Computed values

A Zn atom (bonded to 4 O; 2.52 Å from the defect) at interstitial H (charge -1; as H on metal; nearest metals Zn at 1.6 Å, Zn at 1.7 Å, Zn at 2.4 Å, Zn at 2.5 Å and In at 3.1 Å) in amorphous indium zinc oxide with an atomic In:Zn ratio of 1:5 was studied in r²SCAN (remark: such values missed their lab check; a learned potential made the glass; usually not the lowest form at this charge), where its zinc-67 quadrupolar coupling C_Q equals 25.5 MHz and its quadrupolar asymmetry equals 0.53.
A Zn atom (bonded to 4 O at 1.84 to 2.24 Å) in amorphous indium gallium zinc oxide with an atomic ratio of In:Ga:Zn = 1:3:6 (defect-free, melt-quenched sample 8) was studied in HSE06 on r2SCAN geometries (remark: such values missed their lab check; a learned potential made the glass), where its zinc-67 quadrupolar coupling C_Q equals -39.6 MHz.
A Zn atom (bonded to 5 O; 3.88 Å from the defect) at an O vacancy holding two H (charge 0; as two H on metals; the missing O was bonded to 2 Ga and 1 Zn; nearest metals Zn at 1.7 Å, Ga at 2.3 Å, Ga at 2.3 Å, Zn at 3.4 Å and Ga at 3.4 Å) in amorphous gallium zinc oxide with an atomic Ga:Zn ratio of 1:2 was studied in r²SCAN (remark: such values missed their lab check; a learned potential made the glass; the sign means little, as η is near 1), where its zinc-67 quadrupolar coupling C_Q equals 19.2 MHz and its quadrupolar asymmetry equals 0.93.
Within r²SCAN, a Zn atom (bonded to 4 O at 1.88 to 2.06 Å) in amorphous Ga-Zn oxide (Ga:Zn = 1:1) (defect-free, quenched sample 8) (remark: such values missed their lab check; a learned potential made the glass; the sign means little, as η is near 1) is found to have a zinc-67 quadrupolar coupling C_Q of 28.5 MHz and a quadrupolar asymmetry of 0.95.
A Zn atom (bonded to 3 O and 1 H; to 4 O without the defect; 1.74 Å from the defect) at an O vacancy holding one H (charge -1; as H on metal; the missing O was bonded to 1 In and 3 Zn; nearest metals Zn at 1.7 Å, Zn at 1.9 Å, Zn at 2.0 Å, In at 2.4 Å and Zn at 3.6 Å) in amorphous indium gallium zinc oxide with an atomic ratio of In:Ga:Zn = 1:1:4 was studied in r²SCAN (remark: such values missed their lab check; a learned potential made the glass; it may ionize in a larger cell; metals trap two of the electrons, and in HSE06 such forms are almost never as stable as charge +1; includes a lasting rearrangement of the glass), where its zinc-67 quadrupolar coupling C_Q equals -24.2 MHz and its quadrupolar asymmetry equals 0.64.
Within LAK on r2SCAN geometries, a Zn atom (bonded to 4 O; 3.08 Å from the defect) at an O vacancy with one H 2.5 Å away (charge -1; as H on metal; the missing O was bonded to 1 In and 3 Zn; the metals nearest to the vacant site are Zn at 1.5 Å, Zn at 1.7 Å, In at 2.1 Å, Zn at 2.1 Å and Zn at 3.1 Å) in amorphous indium zinc oxide with an atomic In:Zn ratio of 1:3 (remark: such values missed their lab check; a learned potential made the glass; it may ionize in a larger cell; metals trap two of the electrons, and in HSE06 such forms are almost never as stable as charge +1) is found to have a zinc-67 quadrupolar coupling C_Q of -16.2 MHz.
A Zn atom (bonded to 4 O at 1.94 to 2.06 Å) in amorphous indium gallium zinc oxide with an atomic ratio of In:Ga:Zn = 1:4:1 (defect-free, melt-quenched sample 7) was studied in r²SCAN (remark: such values missed their lab check; a learned potential made the glass), where its zinc-67 quadrupolar coupling C_Q equals -22.4 MHz and its quadrupolar asymmetry equals 0.48.
A Zn atom (bonded to 4 O at 1.89 to 2.05 Å) in amorphous indium zinc oxide with an atomic In:Zn ratio of 1:2 (defect-free, melt-quenched sample 5) was studied in r²SCAN (remark: such values missed their lab check; a learned potential made the glass), where its zinc-67 quadrupolar coupling C_Q equals -21.9 MHz and its quadrupolar asymmetry equals 0.37.
Within r²SCAN, a Zn atom (bonded to 4 O; 3.84 Å from the defect) at an O vacancy holding one H (charge +1; as H on metal; the missing O was bonded to 1 Ga and 2 Zn; nearest metals Zn at 1.7 Å, Zn at 1.9 Å, Ga at 2.4 Å, Zn at 2.8 Å and Zn at 2.8 Å) in amorphous Ga-Zn oxide (Ga:Zn = 1:5) (remark: such values missed their lab check; a learned potential made the glass) is found to have a zinc-67 quadrupolar coupling C_Q of -15.4 MHz and a quadrupolar asymmetry of 0.66.
Within r²SCAN, a Zn atom (bonded to 4 O; 3.92 Å from the defect) at an O vacancy holding one H (charge +1; as H on metal; the missing O was bonded to 3 In; nearest metals In at 1.9 Å, In at 2.3 Å, In at 2.6 Å, Zn at 3.3 Å and Zn at 3.3 Å) in amorphous indium zinc oxide with an atomic In:Zn ratio of 1:1 (remark: such values missed their lab check; a learned potential made the glass; includes a lasting rearrangement of the glass) is found to have a zinc-67 quadrupolar coupling C_Q of 35.1 MHz and a quadrupolar asymmetry of 0.19.
A Zn atom (bonded to 5 O; 2.98 Å from the defect) at interstitial H (charge -1; as H on metal; nearest metals Zn at 1.7 Å, Ga at 1.8 Å, In at 2.6 Å, Ga at 3.0 Å and Zn at 3.0 Å) in amorphous In-Ga-Zn oxide (In:Ga:Zn = 2:1:3) was studied in r²SCAN (remark: such values missed their lab check; a learned potential made the glass; usually not the lowest form at this charge), where its zinc-67 quadrupolar coupling C_Q equals 11.7 MHz and its quadrupolar asymmetry equals 0.24.
Within LAK on r2SCAN geometries, a Zn atom (bonded to 4 O; 3.27 Å from the defect) at an O vacancy (charge 0; the missing O was bonded to 3 Ga; nearest metals Ga at 1.4 Å, Ga at 2.2 Å, Ga at 2.8 Å, Zn at 3.3 Å and Ga at 3.3 Å) in amorphous Ga-Zn oxide (Ga:Zn = 2:1) (remark: such values missed their lab check; a learned potential made the glass) is found to have a zinc-67 quadrupolar coupling C_Q of 26.2 MHz.